Simulation summary

According to DFT (PBE), a Co dopant on a Ni site in CsCl-type NiAl (sublattice concentration 1/16) has a unit-cell edge length a of 2.890 angstrom, a mean dopant–neighbour distance over the 8 closest atoms of 2.495 angstrom and a ΔV/V (per-atom volumes) of -0.276 %.

At the DFT (PBE) level, rutile WO2 shows a unit-cell edge length a of 4.997 angstrom, a c of 2.700 angstrom, a mass density of 10.63 g/cm3, an average nearest-neighbor distance of 1.982 angstrom and a min. internuclear distance of 1.982 angstrom. Measurements on WO2 (P21/c) find a density of 10.8 g/cm³.

According to DFT (PBE), a substitutional Zn dopant in Pd (space group Fm-3m) (sublattice concentration 1/27) has a unit-cell edge length a of 3.939 angstrom, a mean dopant–neighbour distance over the 12 closest atoms of 2.762 angstrom and a ΔV/V (per-atom volumes) of -0.348 %.

At the DFT (PBE) level, a P dopant on an O site (site 4 of 6) in CdZn5O6 (space group P3m1) (x_P = 16.7%) shows a unit-cell edge length a of 3.352 angstrom, a c of 17.39 angstrom, a mean dopant–neighbour distance over the 4 closest atoms of 2.359 angstrom and a ΔV/V (per-atom volumes) of 8.408 %.

According to DFT (PBE), a Sb dopant on a Sn site (site 2 of 2) in MgZnSn2O6 (space group R3) (sublattice concentration 1/8) has a unit-cell edge length a of 5.369 angstrom, a c of 14.34 angstrom, a mean dopant–neighbour distance over the 6 closest atoms of 2.067 angstrom and a ΔV/V (per-atom volumes) of 0.989 %.

According to DFT (PBE), ScInGaN3 (space group P3m1) has a unit-cell edge length a of 3.428 angstrom and a c of 8.355 angstrom.

According to DFT (LDA), PtNi2 (space group I4/mmm) has a unit-cell edge length a of 2.634 angstrom, a c of 10.19 angstrom, a mass density of 14.68 g/cm3, an average nearest-neighbor distance of 2.463 angstrom and a min. internuclear distance of 2.403 angstrom.

According to DFT (PBEsol), a substitutional Ga dopant (site 1 of 2) in R8 Ge (sublattice concentration 1/32) has a unit-cell edge length a of 9.854 angstrom, a c of 5.860 angstrom, a mean dopant–neighbour distance over the 4 closest atoms of 2.492 angstrom and a ΔV/V (per-atom volumes) of -0.255 %.

At the DFT (PBEsol) level, a Bi dopant on a W site (next to 2 Ta and 6 W) in ordered TaW1.5Mo0.5 (space group Cmm2) (x_Bi = 16.7%) shows a unit-cell edge length a of 3.238 angstrom, a unit-cell parameter b of 4.537 angstrom, a c of 13.75 angstrom, a mean dopant–neighbour distance over the 8 closest atoms of 2.878 angstrom and a ΔV/V (per-atom volumes) of 3.766 %.

According to DFT (PBE), Co2B (space group I4/mcm) has a unit-cell edge length a of 4.949 angstrom, a c of 4.254 angstrom, a mass density of 8.204 g/cm3, an average nearest-neighbor distance of 2.126 angstrom and a min. internuclear distance of 2.126 angstrom. Experimentally, Co2B (I4/mcm) has a = 5.016, c = 4.221 Å (C16 type) and a density of 8100 kg/m³.

According to DFT (PBEsol), In2Al2S5O (space group C2) has a unit-cell edge length a of 10.73 angstrom, a unit-cell parameter b of 6.114 angstrom, a c of 6.413 angstrom, a mass density of 4.303 g/cm3, an average nearest-neighbor distance of 2.249 angstrom and an angle between the a and c axes of the conventional cell of 122.5 deg.

According to DFT (LDA), a Ga dopant on a Si site (site 2 of 2) in alpha-Si3N4 (sublattice concentration 1/12) has a unit-cell edge length a of 7.834 angstrom, a c of 5.606 angstrom, a mean dopant–neighbour distance over the 4 closest atoms of 1.864 angstrom and a ΔV/V (per-atom volumes) of 2.182 %.